DFT results

compound; space group; case; functional; remark; formation energy E_f [eV]
HfZr3O8; Pmm2; neutral oxygen vacancy defect (site 1 of 6), pure-element reservoirs, 24-atom supercell; DFT (PBE); doubtful: it includes the strain energy of another functional's geometry; 5.6
ScCu2InO4; P-3m1; neutral In vacancy, 32-atom cell, from the pure elements; MACE-MPA-0 (machine-learned potential); -; 5.2
chalcopyrite cadmium germanium diarsenide; -; neutral cadmium vacancy defect, pure-element reservoirs, 32-atom supercell; PET-OMat-S+D3(BJ) (machine-learned potential); -; 1.3
Co2ZrSi2; I4/mmm; neutral cobalt vacancy defect, pure-element reservoirs, 25-atom supercell; DFT (PBEsol); -; 1.6
Ge2SiN4; Cc; neutral germanium vacancy defect (site 2 of 2), pure-element reservoirs, 28-atom supercell; PET-OMat-S (machine-learned potential); -; 7.7
Mg4ZnO5; R-3m; neutral magnesium vacancy defect (site 1 of 2), pure-element reservoirs, 40-atom supercell; SevenNet-l3i5+D3(BJ) (machine-learned potential); -; 8.0
InGaAs2; P1; neutral H interstitial, 24-atom cell, from the pure elements; LAK; doubtful: it includes the strain energy of another functional's geometry; 1.9
magnesium aluminium oxide; Imma; neutral antisite magnesium on the aluminum sublattice (4-fold site), pure-element reservoirs, 28-atom supercell; SevenNet-0 (machine-learned potential); -; 2.8
ZrTiAl2Sb2; F222; neutral antisite titanium on the antimony sublattice, pure-element reservoirs, 36-atom supercell; DFT (PBE); -; 0.6
GaAl5N6; Cm; neutral Al vacancy (site 2 of 5), 36-atom cell, from the pure elements; PET-OMat-S (machine-learned potential); -; 9.4
InGa3P4; R3m; neutral hydrogen in an interstitial position, pure-element reservoirs, 32-atom supercell; DFT (PBE); -; 1.8
TiHfCN; I-4m2; neutral nitrogen vacancy defect (next to 4 Hf and 2 Ti), pure-element reservoirs, 32-atom supercell; DFT (r2SCAN); doubtful; 4.0